1. Si(100)-(2×1)-H phase with all dimers doubly occupied as H–Si–Si–H, band of the antisymmetric deformation of CH3 bonded to C (mixed with the scissor of CH2 bonded to C and N; 15 modes per cell) at the reacting site after the step Si-H* + Hf(NEt2)4 → Si-Hf(NEt2)3* + HNEt2, 1.2 nm² cell: r²SCAN+rVV10 (remark: the product may have lower forms) share of the named motion in the band 68 %
2. monoclinic HfO2 (P21/c), Y on Hf's site next to interstitial H, charge -1, spin 1/2, about C1 symmetry, nucleus: O with 4 Hf at 2.12 to 2.29 Å, 2.13 Å from the atom with the most spin: HSE06 hybrid DFT (remark: this charge is never the stable one) principal ¹⁷O hyperfine value (smallest in size) 3.50 MHz, principal ¹⁷O hyperfine value (middle in size) 5.20 MHz, principal ¹⁷O hyperfine value (largest in size) -16.7 MHz, core-polarization part of the isotropic ¹⁷O hyperfine coupling 3.88 MHz
3. amorphous In-Ga-Zn oxide (In:Ga:Zn = 1:4:1), Ga atom (bonded to 5 O; to 4 O without the defect; 2.70 Å from the defect) at interstitial H (charge -1; as a hydroxyl; nearest metals Zn at 2.4 Å, Ga at 2.4 Å, Ga at 2.4 Å, Ga at 2.5 Å and Ga at 2.7 Å): r2SCAN meta-GGA (remark: not checked against measurements; a learned potential made the glass; metals trap two of the electrons, and in HSE06 such forms are almost never as stable as charge +1; includes a lasting rearrangement of the glass; without the cell's charged background, about 0.2 eV higher per unit of positive charge; with the core hole its sign may differ) initial-state Ga 1s binding-energy shift (relative to its element's mean in the defect-free film) -0.17 eV, initial-state Ga 1s binding-energy shift (relative to the same atom without the defect) -0.32 eV
4. diamond-cubic Ge (Fd-3m), P on Ge's site next to Sb on Ge's site, in its lowest form at each charge: HSE06 hybrid DFT (remark: the pair may not be bound) change in formation energy at a hydrostatic volume change of -1.5% (charge +2, Fermi level at the valence band top) 69 meV, change in formation energy at a hydrostatic volume change of +1.5% (charge +2, Fermi level at the valence band top) -67 meV, change in formation energy at -2% biaxial strain in the (001) plane in the most favourable orientation (charge +2, Fermi level at the valence band top) 317 meV, change in formation energy at +2% biaxial strain in the (001) plane in the most favourable orientation (charge +2, Fermi level at the valence band top) 234 meV, change in formation energy at -1% strain under uniaxial stress along [110] in the most favourable orientation (charge +2, Fermi level at the valence band top) 164 meV, change in formation energy at +1% strain under uniaxial stress along [110] in the most favourable orientation (charge +2, Fermi level at the valence band top) 58 meV
5. alpha-cristobalite SiO2 (101) surface carrying 4.9 × 10¹⁴ single silanols/cm², band of the O-H stretch of hydrogen-bonded OH bonded to Si (one mode per cell) at the reacting site after the step O-Ru(C5H5)* + H2O → O-Ru(OH)* + CpH (earlier: RuCp2 binds at O-H and loses Cp as CpH), 1.6 nm² cell: rev-vdW-DF2 (remark: the product may have lower forms) mean length of the stretching bonds 0.992 Å
6. Ru (#194), defect pair of silicon and off-center chlorine, each replacing one ruthenium atom,, separated by 3.16 Å, their lattice sites by 2.65 Å, no host atom adjacent to both, 3 Ru around Cl, 96-site supercell: r2SCAN meta-GGA shortest Cl-Ru distance 2.31 Å, displacement of Cl off the lattice site 0.53 Å
7. amorphous Ga-Zn oxide (Ga:Zn = 5:1), O atom (bonded to 3 Ga; 3.74 Å from the defect) at an O vacancy holding two H (charge 0; as two H on metals; the missing O was bonded to 3 Ga; nearest metals Ga at 1.7 Å, Ga at 1.9 Å, Ga at 2.3 Å, Ga at 3.3 Å and Ga at 3.4 Å): LAK on r²SCAN geometries (remark: such values missed their lab check; a learned potential made the glass) quadrupole coupling C_Q of ¹⁷O 3.20 MHz
8. TaBr5(g) + 9/2 SiH2Cl2(g) -> TaSi2(s) + 5/2 SiBr2(g) + 9 HCl(g): ωB97M-V with measured sublimation enthalpies and rev-vdW-DF2's formation energy of the solid (remark: this method missed its lab check) reaction enthalpy at 298 K 8.30 eV
9. Si-N cleavage by aqueous HF/H3PO4 in a Si(CH3)2(NH2)-NHSiH3 cluster representing SiCN, 3 further explicit waters, etchant at 1 mol/L, its parts already together, associative path: PBE0-D3(BJ)/SMD//B3LYP-D4 (remark: this method missed its lab check) Gibbs energy of the reactant complex relative to the separated reactants (25 °C) -34.1 kJ/mol, Gibbs energy of the first transition state relative to the separated reactants (Si-F forms and H transfer, 25 °C) 4.0 kJ/mol, Gibbs energy of the first intermediate relative to the separated reactants (adduct, 25 °C) -21.1 kJ/mol, Gibbs energy of the second intermediate relative to the separated reactants (adduct, 25 °C) -42.0 kJ/mol, Gibbs energy of the product complex relative to the separated reactants (25 °C) -54.3 kJ/mol
10. HfZrO4 (hafnium zirconium oxide) (No. 7), N-on-O substitution complexed with a La-on-Hf substitution, polar orthorhombic phase, Hf and Zr in alternate (001) planes, charge 0, on the O site with 2 Hf at 2.12 to 2.24 Å and 2 Zr at 2.15 to 2.26 Å: r2SCAN meta-GGA (remark: such values missed their lab check) initial-state O 1s binding-energy shift from the perfect crystal (one atom 3.1 Å from the defect's centre, the lower in value of 2 sorts there) -0.28 eV, initial-state O 1s binding-energy shift from the perfect crystal (one atom 3.1 Å from the defect's centre, the higher in value of 2 sorts there) -0.08 eV, initial-state O 1s binding-energy shift from the perfect crystal (one atom 3.2 Å from the defect's centre) -0.17 eV, initial-state O 1s binding-energy shift from the perfect crystal (one atom 3.3 Å from the defect's centre) 0.00 eV, initial-state O 1s binding-energy shift from the perfect crystal (one atom 3.6 Å from the defect's centre) -0.17 eV, initial-state O 1s binding-energy shift from the perfect crystal (one atom 5.4 Å from the defect's centre) 0.25 eV
11. the reaction Mo(NH2)Cp2* + H* → Mo(NH2)(Cp)* + CpH* on Mo/N-terminated β-Mo2N(001): RPBE//rev-vdW-DF2 (remark: an adsorbate's ring lies on the surface, and has nearly left its metal; only an estimate, as no saddle converged) activation barrier from the separately adsorbed reactants 1.63 eV
12. thermal ALD of HfN on Hf/N-terminated HfN(100) from Hf(N(CH3)2)4, then N2H4, doses: 10 Pa for 2 s then 100 Pa for 10 s, with 5 s purges: a mean-field microkinetic model on optB88-vdW//rev-vdW-DF2 (worse than guessing on published processes) (remark: this model missed its lab check; the model lacks some of a nitride's states, so a lack of growth may be false; growth from the precursor alone may be false; the model has no sink for the precursor's carbon, so any that stays limits growth; saturation is unsure, as dense layers rebuild the surface; self-limited growth, off the film's composition) net Hf growth per cycle (300 °C) 1.5 atoms/nm², net N growth per cycle (300 °C) 2.0 atoms/nm²
13. amorphous InGaZnO4 network, one Ne atom, at one cell's bottleneck, in a ring of 2 Ga, 3 In, 1 Zn and 6 O atoms, centred 1.75 Å from the nearest atom of the undisturbed glass, closest contact Ne to O 2.27 Å, at the transition state: r²SCAN+rVV10 (remark: a learned potential made the glass; bonds of the glass change; a lower path may be missing) Bader charge of Ne -0.06 e, largest displacement of an atom of the glass 1.12 Å, strain energy of the glass 1.52 eV, strain energy that stays once the gas is removed 0.11 eV
14. scission of surface-bound Mo(CH2CHCHCH2)(CH2CHCCH2) into surface-bound Mo(CH2CHCHCH2) and CH2CHCCH2 on Mo(110): harmonic transition-state theory on r²SCAN+rVV10//rev-vdW-DF2 (remark: the same calculation in rev-vdW-DF2 missed its lab check on barriers) log10 of the forward rate constant in s⁻¹ (200 °C) 4.4, log10 of the forward rate constant in s⁻¹ (300 °C) 6.0, log10 of the forward rate constant in s⁻¹ (400 °C) 7.2, log10 of the backward rate constant in s⁻¹ (300 °C, per site at unit coverages) 2.4
15. amorphous oxide with a metal composition of In:Ga:Zn = 1:3:2, Zn atom (bonded to 4 O; to 5 O without the defect; 2.16 Å from the defect) at an O vacancy holding one H (charge +1; as H on metal; the missing O was bonded to 2 Ga and 1 Zn; nearest metals Ga at 1.8 Å, Ga at 1.9 Å, Zn at 2.2 Å, Ga at 2.9 Å and Zn at 3.4 Å): HSE06 on r²SCAN geometries (remark: such values missed their lab check; a learned potential made the glass) quadrupole coupling C_Q of ⁶⁷Zn 51.2 MHz
16. Na/1T-HfS2 monolayer (single adatom): transition-state theory on HSE06//r²SCAN+rVV10 with r²SCAN+rVV10's prefactor (remark: the same calculation in r2SCAN+rVV10 missed its lab check on barriers; the program warned about an electronic state; may depend on the cell and k-mesh) rate per path of hopping in the easiest direction (25 °C) 1.9e+10 s⁻¹, rate per path of hopping in the easiest direction (100 °C) 5.3e+10 s⁻¹
17. β-Si3N4(0001) with 6.0 Si-H and 6.0 NH per nm², Cl atom (bonded to Hf; one of 4 alike) of intact adsorbed HfCl4, coverage 0.67 per nm²: r²SCAN ΔSCF on r²SCAN+rVV10 geometries (remark: not checked against measurements) core-level Cl 2p3/2 binding-energy shift (relative to Cl bonded to Hf in gaseous HfCl4) -1.75 eV, initial-state part of the Cl 2p3/2 shift (relative to Cl bonded to Hf in gaseous HfCl4) -0.65 eV, final-state (screening) part of the Cl 2p3/2 shift (relative to Cl bonded to Hf in gaseous HfCl4) -1.10 eV
18. zinc-blende CdTe (No. 216), Na-on-Cd substitution complexed with a Cl-on-Te substitution, charge 0, C3v symmetry, local vibrational mode: the 2nd highest of 2, 2-fold degenerate: r2SCAN meta-GGA (remark: the cell may be too small; may lie within the host's longitudinal optical band) share of the mode's kinetic energy (on a Cd 2.86 Å from the defect's Cl) 0.02
19. monoclinic Ga2O3, Na-on-Ga substitution, on the Ga site with 6 O neighbours at a mean 2.00 Å, net spin 1 μB at charge +1 and 0 μB at charge 0: DD-r²SCAN + one-dimensional multiphonon theory with HSE06 coupling (remark: the host also self-traps holes; from an extrapolated curve; near or past the s-wave limit, so it only shows fast capture; such values missed their lab check badly, and real capture can be far faster) direct multiphonon capture cross-section at 300 K (hole capture at charge 0) 8.2e-15 cm²
20. single Al adatom on monolayer WS2: transition-state theory on rev-vdW-DF2 with r²SCAN+rVV10's prefactor (remark: the same calculation in r2SCAN+rVV10 missed its lab check on barriers) rate per path of hopping in the easiest direction (25 °C) 7.8e+09 s⁻¹, rate per path of hopping in the easiest direction (100 °C) 2.7e+10 s⁻¹, rate per path of hopping in the easiest direction (250 °C) 1.1e+11 s⁻¹
21. interstitial-type O defect near the boundary of non-crystalline HfO2 on non-crystalline InGaZnO4, 0.7 Å into the amorphous InGaZnO4 from interface 1, bonded to 1 In + 1 O at charge +1, bonded to 1 Ga + 1 In + 1 Zn at charge -2, Fermi level at the VBM of amorphous InGaZnO4, against O2 molecules: HISS (remark: one site in one model; includes a wider rearrangement of the stack; the defect moves or rebonds away from this site; not converged with the cell's size; its depth differs with its charge; not checked against measurements) formation energy (charge -2) 6.52 eV
22. the reaction SiH2I2* → SiHI2* + H* on Ru/Si-terminated CsCl-type RuSi(110) precovered with 7.2 Cl per nm², 0.97 nm² cell: rev-vdW-DF2 (remark: not checked against measurements; the layer rearranges into a higher form than its reference, and a lower one may exist; an adsorbed state may be short-lived) reaction energy (each species adsorbed separately) 0.00 eV
23. adsorbed CH3CO on Rh(100): rev-vdW-DF2 net Bader charge on the adsorbate -0.47 e, work function change on adsorption (one adsorbate per 1.16 nm²) -0.30 eV, highest harmonic wavenumber of the adsorbate 3037 cm-1
24. amorphous InZnO_x (In/Zn = 1/1), Zn atom (bonded to 6 O at 2.05 to 2.25 Å), defect-free, quenched sample 6: r2SCAN meta-GGA (remark: such values missed their lab check; a learned potential made the glass) quadrupole coupling C_Q of ⁶⁷Zn -7.4 MHz, field-gradient asymmetry η 0.76
25. amorphous oxide with a metal composition of In:Ga:Zn = 1:1:2, O atom (bonded to 1 In and 2 Zn; 3.04 Å from the defect) at interstitial H (charge +1; as a hydroxyl; nearest metals Ga at 2.5 Å, In at 2.6 Å, In at 2.7 Å, Ga at 2.9 Å and Zn at 3.0 Å): LAK on r²SCAN geometries (remark: such values missed their lab check; a learned potential made the glass) quadrupole coupling C_Q of ¹⁷O 4.71 MHz
26. interstitial O defect in the near-interface region of a SiO2/4H-SiC(11-20) stack, 1.4 Å into the 4H-SiC from interface 1, bonded to 2 Si at charge +2, bonded to 3 Si at charge -2: TASK (remark: one site in one model; includes a wider rearrangement of the stack; the defect moves or rebonds away from this site; the same calculation in HSE06 missed its lab check) effective correlation energy U (charge -1) -0.43 eV
27. Si42C10O64 model of amorphous silicon oxycarbide containing 9 at.% carbon and no hydrogen, reaction Si-C + H2S → Si-SH + H-C of one molecule with one Si-C bond, at one 1.93 Å bond picked as typical, with the attacked Si bonded to 2 O and 2 C, and the leaving C to 4 Si at angles of 108°, 111° and 127° to the bond: r²SCAN+rVV10 (remark: not checked against measurements; the glass is a bond-switching model) energy of the molecule beside the bond before it reacts (relative to the free gas and the empty glass) -0.44 eV
28. cyclo[C(CHCH2)CHCHCHCH]* on Al-terminated NiAl(100): optB88-vdW//rev-vdW-DF2 (remark: the same calculation in rev-vdW-DF2 missed its lab check) formation energy (against CH4(g) and H2(g)) 4.99 eV
29. bare WC(0001), ending in W, ordered monolayer of the thiol C6H6S (R-SH → RS* + ½ H2, R = phenyl), 3.42 molecules per nm², 1 per cell: BEEF-vdW on rev-vdW-DF2 geometries (remark: this kind of calculation missed its lab check; such changes were mostly too negative; a ring has leant over, and binds through its carbons) change in work function on coating -1.85 eV
30. individual Y adatom on the bare Ta-terminated (0001) face of θ-phase TaN: r²SCAN+rVV10 (remark: this method missed its lab check on barriers; the program warned about an electronic state; the slab's magnetism may be an artefact) hopping diffusion barrier in the easiest direction 0.122 eV
31. CCOH(ads) → CCO(ads) + H(ads) on the Ir(100) surface: harmonic transition-state theory on r²SCAN+rVV10//rev-vdW-DF2 (remark: the same calculation in rev-vdW-DF2 missed its lab check on barriers) log10 of the forward rate constant in s⁻¹ (200 °C) 2.9, log10 of the forward rate constant in s⁻¹ (300 °C) 4.7, log10 of the forward rate constant in s⁻¹ (400 °C) 6.0, log10 of the backward rate constant in s⁻¹ (300 °C, per site at unit coverages) -1.4
32. monoclinic ZrO2, Au-on-Zr substitution, charge +1, atom: O with 3 Zr at 2.07 to 2.14 Å, 2.9 Å from the defect: r²SCAN ΔSCF (remark: such values missed their lab check) core-level O 1s binding-energy shift (relative to the same site in the perfect crystal) -0.48 eV, core-level O 1s binding-energy shift (relative to the mean over O's sites in the perfect crystal) -0.25 eV, initial-state part of the O 1s shift (relative to the same site in the perfect crystal) -0.46 eV, final-state (screening) part of the O 1s shift (relative to the same site in the perfect crystal) -0.02 eV